DFT results

YLuAl₂O₆ in P2₁/c, No. 14 / LAK / theoretical minimum direct band gap: 3.727 eV
Y₂Mn₂S₇ in Fd3̄m, No. 227, spins antiparallel between neighbouring (001) planes / PBEsol / theoretical density: 4.022 g cm⁻³ / average nearest-neighbor distance: 2.388 Å